Calculated properties

Calculations on NiTh₂N₃ (0 1 5) (Immm, orthorhombic) with r2SCAN+rVV10 yield a specific surface energy of 1.63 J/m².

With DFT-r2SCAN, we obtain for Ni₁₃Pd₂ (1 -1 1) (P-1, triclinic) a specific surface energy of 1.98 J/m².

With DFT-r2SCAN, we obtain for the (210) surface of VIrSi (F-43m) a specific surface energy of 2.61 J/m².

With DFT-r2SCAN, we obtain for Si₁₅O₈N₁₄ (1 0 0) (Cmc2₁, orthorhombic) a specific surface energy of 1.17 J/m².

With DFT-r2SCAN, we obtain for Sr₂₀Ge₁₁ (1 1 0) (Amm2, orthorhombic) (remark: perhaps lowered by a distortion) a specific surface energy of 0.62 J/m².

Calculations on the (20-25) surface of Li3Ti3V5Co8Ge8 (R3m) (no spin) with DFT-r2SCAN (remark: may be polar) yield a specific surface energy of 2.24 J/m².

Calculations on TaNbRe₂ (1 1 0) (Fm-3m, cubic) with DFT-PBEsol yield a specific surface energy of 3.34 J/m².

Calculations on V₅Mn₄Fe₂ (1 0 1) (P4/mmm, tetragonal) with DFT-r2SCAN yield a specific surface energy of 2.43 J/m².

Calculations on cubic perovskite BZO (2 1 1) with DFT-r2SCAN yield a specific surface energy of 1.42 J/m².

With DFT-r2SCAN, we obtain for the (101) surface of scheelite-type BaMoO4 (I41/a) a specific surface energy of 0.54 J/m².

Calculations on the (0001) surface of Ho6Ni13Ga3 (P-3m1) (another cut, no spin) with DFT-r2SCAN yield a specific surface energy of 1.47 J/m².

With DFT-r2SCAN, we obtain for Al₂W₃N₆ (10-13) (P6₃22, hexagonal) (remark: may be polar) a specific surface energy of 2.94 J/m².

Calculations on Gd₈MnGa₇O₂₄ (1 1 -1) (P2₁/c, monoclinic) with DFT-r2SCAN yield a specific surface energy of 1.50 J/m².

Calculations on Cd₂TaNbO₇ (0 1 1) (Imma, orthorhombic) with DFT-r2SCAN yield a specific surface energy of 1.27 J/m².

With r2SCAN+D4, we obtain for Sc₄Se₃SCl₄ (1 0 1) (Pm, monoclinic) a specific surface energy of 0.28 J/m².

With DFT-r2SCAN, we obtain for CsLaIr₄Ge₂Si₂ (0 0 1) (P4mm, tetragonal) (alternative termination) a specific surface energy of 0.49 J/m².